{"compound": "NaNbF6", "space_group": "Fm-3m", "system": "on the lattice of InNbF6", "method": "SevenNet-0 (machine-learned potential)", "remark": "without LO-TO splitting", "top zone-centre optical mode [cm⁻¹]": 631}
{"compound": "ZnAlSbS", "space_group": "R3m, rhombohedral", "method": "PET-OMAD-S (machine-learned potential)", "remark": "without LO-TO splitting", "top zone-centre optical mode [cm⁻¹]": 412}
{"compound": "monocalcium aluminate", "space_group": "P2_1/m, monoclinic", "system": "+1.6% biaxial strain in the (001) plane", "method": "GGA-PBEsol", "remark": "without LO-TO splitting", "top zone-centre optical mode [cm⁻¹]": 689}
{"compound": "Sr3InO", "space_group": "Pm-3m, cubic", "system": "on the lattice of Ba3InO", "method": "HSE", "remark": "without LO-TO splitting", "top zone-centre optical mode [cm⁻¹]": 182}
{"compound": "CaMgGa3", "space_group": "I-4m2, tetragonal", "system": "on the lattice of CaZnGa3", "method": "HSE12", "remark": "without LO-TO splitting", "top zone-centre optical mode [cm⁻¹]": 288}
{"compound": "InAl4P5", "space_group": "I-4, tetragonal", "method": "DFT-LDA", "remark": "without LO-TO splitting", "top zone-centre optical mode [cm⁻¹]": 445}
{"compound": "In3AlN3As", "space_group": "P3m1", "method": "HSE", "remark": "without LO-TO splitting", "top zone-centre optical mode [cm⁻¹]": 705}
{"compound": "ScInN2", "space_group": "P2/m, monoclinic", "method": "PET-OMat-S (machine-learned potential)", "remark": "without LO-TO splitting", "top zone-centre optical mode [cm⁻¹]": 580}
{"compound": "Cs2NaCdF6", "space_group": "Fm-3m, cubic", "method": "GGA-PBEsol", "remark": "without LO-TO splitting", "top zone-centre optical mode [cm⁻¹]": 393}
{"compound": "Ag2MgGeS2Te2", "space_group": "Fmm2", "method": "PET-OMat-S (machine-learned potential)", "remark": "without LO-TO splitting", "top zone-centre optical mode [cm⁻¹]": 297}
{"compound": "YCuTe2", "space_group": "P3m1", "method": "GGA-PBEsol", "remark": "without LO-TO splitting", "top zone-centre optical mode [cm⁻¹]": 184}
{"compound": "Pb5CdS6", "space_group": "C2/m, monoclinic", "method": "GGA-PBEsol", "remark": "without LO-TO splitting", "top zone-centre optical mode [cm⁻¹]": 243}
{"compound": "SrTi2C2", "space_group": "I4/mmm", "method": "HISS", "remark": "without LO-TO splitting", "top zone-centre optical mode [cm⁻¹]": 589}
{"compound": "TiMo", "space_group": "Imma, orthorhombic", "method": "MACE-MPA-0 (machine-learned potential)", "remark": "without LO-TO splitting", "top zone-centre optical mode [cm⁻¹]": 237}
{"compound": "magnesium selenide", "space_group": "P4_2/mnm, tetragonal", "system": "+2.25% shear strain between [001] and [110]", "method": "GGA-PBEsol", "remark": "without LO-TO splitting", "top zone-centre optical mode [cm⁻¹]": 310}
{"compound": "zinc-blende CdSe", "space_group": "F-43m", "system": "+3% uniaxial strain along [110]", "method": "SevenNet-l3i5 (machine-learned potential)", "remark": "without LO-TO splitting", "top zone-centre optical mode [cm⁻¹]": 161, "experiment": "unstrained CdSe (zincblende, F-43m): zone-centre TO phonon = 169 cm⁻¹ (300 K)"}
{"compound": "V2MoFe", "space_group": "F-43m, cubic", "method": "GGA-PBEsol", "remark": "without LO-TO splitting", "top zone-centre optical mode [cm⁻¹]": 285}
{"compound": "LaGaSe2", "space_group": "P2_1, monoclinic", "method": "GGA-PBEsol", "remark": "without LO-TO splitting", "top zone-centre optical mode [cm⁻¹]": 222}
{"compound": "ThCr2Si2-type SrCo2Si2", "space_group": "I4/mmm", "system": "-1% biaxial strain in the (001) plane", "method": "r²SCAN", "remark": "without LO-TO splitting", "top zone-centre optical mode [cm⁻¹]": 412}
{"compound": "ZnInGaSe4", "space_group": "I-4, tetragonal", "method": "GGA-PBEsol", "remark": "without LO-TO splitting", "top zone-centre optical mode [cm⁻¹]": 257}
{"compound": "LuAlWO6", "space_group": "P312, trigonal", "system": "on the lattice of LaAlWO6", "method": "r²SCAN", "remark": "without LO-TO splitting", "top zone-centre optical mode [cm⁻¹]": 768}
{"compound": "fluorite-type platinum dialuminide", "space_group": "Fm-3m, cubic", "system": "-1.2% uniaxial strain along [001]", "method": "r²SCAN", "remark": "without LO-TO splitting", "top zone-centre optical mode [cm⁻¹]": 309}
{"compound": "Pb2SSe", "space_group": "I41/amd", "system": "at 2 GPa", "method": "GGA-PBEsol", "remark": "without LO-TO splitting", "top zone-centre optical mode [cm⁻¹]": 189}
{"compound": "CsHSe", "space_group": "Ama2, orthorhombic", "method": "GGA-PBEsol", "remark": "without LO-TO splitting", "top zone-centre optical mode [cm⁻¹]": 2230}